DFT results

Task: estimate the DFT-r2SCAN result for Va$_\text{Ir}^{0}$ (site 3 of 3) in Ti$_4$Ir$_3$ (P$\bar{1}$, #2) (supercell size: 28 atoms).
Answer: density of states N(E) averaged over approximately E$_F$ ± 0.4 eV 0.761 states/eV per atom

Q: What does rVV10 give for Va$_\text{Se}^{0}$ (site 6 of 6) in Ga$_7$AlSe$_6$S$_2$ (P3m1, #156) (supercell size: 48 atoms)?
A: The calculated widest gap in the density of states around E$_F$ is 0.688 eV and the calculated HOMO-LUMO energy gap ΔE$_{HL}$ is 0.688 eV.

Task: estimate the PET-OMAD-S (machine-learned potential) result for a (100) slab of BaPd$_2$InAl (P4/nmm, #129) (thickness t = 4.6 Å).
Answer: surface formation energy 0.68 J/m^2

Q: What does DFT-r2SCAN give for VSiGe (P3$_1$12, #151)?
A: The density of states N(E) averaged over approximately E$_F$ ± 0.4 eV is 0.462 states/eV per atom and the excess enthalpy over a mechanical mixture of P6422 VSi$_2$ and P6422 VGe$_2$ is 35.61 meV/atom.

Task: estimate the DFT-r2SCAN result for a 2D sheet of ZrS$_2$Br$_2$.
Answer: electron affinity (EA) 4.56 eV

Task: estimate the PET-OMat-S (machine-learned potential) result for Lu$_\text{Sn}$ in L12 Pt$_3$Sn (Pm$\bar{3}$m, #221) (1 out of 8).
Answer: substitutional energy -2.85 eV

Q: What does rev-vdW-DF2 give for CdI2-type titanium ditelluride?
A: The density of states N(E) averaged over approximately E$_F$ ± 0.2 eV is 0.501 states/eV per atom and the average band velocity magnitude at E$_F$ is 4.143 10⁵ m/s.

Q: What does AM05 give for Sc$_\text{Zr}$ in Zr$_3$Au$_2$Al (Fd$\bar{3}$m, #227) (1 out of 12) (remark: doubtful: it includes the strain energy of another functional's geometry)?
A: The substitutional energy is -0.36 eV.

Task: estimate the DFT-PBEsol result for Ru$_4$Ir$_3$RhCo$_6$ (Pm, #6).
Answer: net spin moment 0.73 μB per atom

Q: What does DFT-PBEsol give for Zn$_\text{Si}$ (site 2 of 3) in La$_2$VPt$_3$Si$_4$ (P$\bar{4}$m2, #115) (1 out of 16)?
A: The density of states N(E) averaged over approximately E$_F$ ± 0.4 eV is 0.599 states/eV per atom, the spin polarization near the Fermi level is 14.47 % and the largest single-site spin moment (m$_{max}$) is 1.091 μ_B.

Task: estimate the WC result for a (110) slab of CuSnSb (F$\bar{4}$3m, #216) (thickness t = 11.4 Å) (remark: doubtful: it includes the strain energy of another functional's geometry).
Answer: surface formation energy 0.55 J/m^2

Task: estimate the DFT-PBEsol result for Ti6Co5 (Cmmm).
Answer: unit cell dimension a 4.105 Å, lattice constant b 12.31 Å and cell length c 5.829 Å

Q: What does MS0 give for Au$_\text{Ir}$ in Y$_4$RuIr (C2/c, #15) (1 out of 4)?
A: The density of states N(E) averaged over approximately E$_F$ ± 0.4 eV is 0.838 states/eV per atom.

Task: estimate the v2-sregTM result for a film, in (110) orientation, of Ti$_4$MnIr (thickness ~8 Å, Pt replacing the outermost Ir atoms).
Answer: work function Φ 4.39 eV

Q: What does DFT-HSE06 give for a (110) slab of MgHgSe$_2$ (I$\bar{4}$2d, #122) (thickness t = 10.6 Å)?
A: The electron affinity (EA) is 4.11 eV.

Q: What does DFT-r2SCAN give for Cu$_2$Hg$_4$Al$_2$Te$_3$Se$_5$ (Pm, #6)?
A: The mean nearest-neighbour (NN) distance of tellurium for a coordination number of 4 is 2.701 Å and the mean nearest-neighbour (NN) distance of selenium for a coordination number of 4 is 2.576 Å.

Task: estimate the DFT-HSE06 result for ZnBiO3 (P-1).
Answer: calculated HOMO-LUMO energy gap ΔE$_{HL}$ 2.194 eV

Q: What does MACE-MPA-0 (machine-learned potential) give for ScRu2Ga2 (P4/mbm)?
A: The atomic volume is 15.5 A^3/atom.

Q: What does HISS give for a (010) slab of In$_5$P$_2$As$_2$Sb (Cm, #8) (thickness t = 8.6 Å)?
A: The valence band maximum below the vacuum level is 5.59 eV.

Task: estimate the HSE06+D3(BJ) result for a sheet of W3Mo2S6Se4 (Cm) (1 layer).
Answer: calculated lowest direct bandgap 2.122 eV

Q: What does DFT-PBEsol give for Ta$_2$Ni$_3$Zn (P6$_3$/mmc, #194)?
A: The min. optical phonon freq. at Γ (imag. as negative) is 58.84 1/cm.

Task: estimate the BLYP result for Cu$_2$AsCl (P3m1, #156).
Answer: density of states N(E) averaged over approximately E$_F$ ± 0.2 eV 0.425 states/eV per atom and average band velocity magnitude at E$_F$ 4.384 10⁵ m/s

Task: estimate the DFT-r2SCAN result for Ba2SiTeS3 (Cc).
Answer: E$_f$ -1.71 eV/atom

Q: What does DFT-HSE06 give for a (110) slab of BaAs$_3$ (P2$_1$/c, #14) (thickness t = 9.9 Å) (remark: doubtful: it includes the strain energy of another functional's geometry)?
A: The surface formation energy is 0.41 J/m^2.

Q: What does SevenNet-0 (machine-learned potential) give for Sc$_8$FeRu$_3$Pd$_4$ (I4/mmm, #139)?
A: The E$_f$ is -0.77 eV/atom.

Task: estimate the DFT-r2SCAN result for Cs$_2$InBr$_2$Cl$_3$ (Fmm2, #42).
Answer: modulus of rigidity (Hill average) 4.43 GPa, E$_{Hill}$ 11.62 GPa, excess enthalpy over a mechanical mixture of I4mm Cs$_2$InCl$_5$ and I4mm Cs$_2$InBr$_5$ 3.206 meV/atom, Poisson's ratio (Voigt–Reuss–Hill average) 0.310, longitudinal sound velocity v$_l$ (polycrystalline) 2.153 km s⁻¹ and polycrystalline shear wave velocity 1.130 km s⁻¹

Task: estimate the r²SCAN+D3(BJ) result for W$_3$Se$_4$STe (Cm, #8).
Answer: mass density 9.017 g/cc, average nearest-neighbor distance ⟨d$_{NN}$⟩ 2.507 Å, unit cell dimension a 13.35 Å, lattice constant b 3.319 Å, cell length c 10.30 Å and β angle of the conventional unit cell 124.0 deg

Task: estimate the DFT-PBEsol result for a film, in (010) orientation, of Hf$_2$S$_3$ (thickness ~11 Å, Se replacing the outermost S atoms).
Answer: average nearest-neighbor distance ⟨d$_{NN}$⟩ 2.485 Å, geometric thickness (center to center of the outermost atoms) 9.340 Å and substituent–host nearest-neighbor distance in the film 2.552 Å

Q: What does rVV10 give for a neutral F interstitial in Mg2VI6 (P-31m) (27-atom cell)?
A: The net spin magnetisation per cell is 8 μ_B and the largest single-site spin moment (m$_{max}$) is 2.474 μ_B.

Q: What does DFT-HSE06 give for Ni$_7$Li$_5$ (Pmm2, #25)?
A: The net spin moment is 0.38 μB per atom.

Task: estimate the DFT-HSE06 result for a 2D sheet of In$_3$SeF$_7$ (remark: doubtful).
Answer: electron affinity (EA) 3.99 eV

Task: estimate the DFT-r2SCAN result for a (101) slab of Ti$_5$Mn$_4$Cu (P4/mmm, #123) (thickness t = 11.6 Å) (remark: doubtful).
Answer: average nearest-neighbor distance ⟨d$_{NN}$⟩ 2.583 Å, extent of the slab's atomic coordinates along the surface normal 11.74 Å and shortest interatomic distance 2.433 Å